{"formula": "hexagonal NaAs4O6Cl", "sg": "P6/mmm, No. 191", "xc": "r²SCAN+rVV10", "formation energy [eV per atom]": -1.4}
{"formula": "rhombohedral ordered Mg3.5Cd1.5Tl2", "sg": "R3, No. 146", "xc": "r2SCAN", "formation energy [eV per atom]": 0.0}
{"formula": "hexagonal Sr2BN2(N3)", "sg": "P-6m2, No. 187", "xc": "r2SCAN", "formation energy [eV per atom]": -0.8}
{"formula": "tetragonal ErPt2Si2", "sg": "P4/nmm, No. 129", "xc": "r2SCAN", "formation energy [eV per atom]": -1.1}
{"formula": "tetragonal Hf2Ta3C4N", "sg": "I4/mmm, No. 139", "xc": "r2SCAN", "formation energy [eV per atom]": -1.0}
{"formula": "triclinic CaFeAs2", "sg": "P-1, No. 2", "xc": "r2SCAN", "formation energy [eV per atom]": -0.7}
{"formula": "hexagonal PuOF2", "sg": "P6_3/mmc, No. 194", "xc": "r²SCAN+rVV10", "formation energy [eV per atom]": -3.8}
{"formula": "Ca2AlSbO6", "sg": "R3", "xc": "r2SCAN", "formation energy [eV per atom]": -2.8}
{"formula": "tetragonal Cu2IO6", "sg": "P4_2/mnm, No. 136", "xc": "r2SCAN", "formation energy [eV per atom]": -0.4}
{"formula": "orthorhombic Cs2CaICl3", "sg": "Cmcm, No. 63", "xc": "r²SCAN+rVV10", "formation energy [eV per atom]": -2.4}
{"formula": "hexagonal LaPtGe", "sg": "P-6m2, No. 187", "xc": "r2SCAN", "formation energy [eV per atom]": -1.2}
{"formula": "SrMgCu", "sg": "Pnma", "xc": "r2SCAN", "formation energy [eV per atom]": 0.0}
{"formula": "SbF5", "sg": "P63/mmc", "xc": "r²SCAN+rVV10", "formation energy [eV per atom]": -2.3}
{"formula": "Co5Ga3", "sg": "Cmmm", "xc": "r2SCAN", "formation energy [eV per atom]": -0.1}
{"formula": "cubic Ti6IrCu", "sg": "Pm-3, No. 200", "xc": "r2SCAN", "formation energy [eV per atom]": -0.3}
{"formula": "Sc2Al2CO4", "sg": "R3m", "xc": "r²SCAN+rVV10", "formation energy [eV per atom]": -2.8}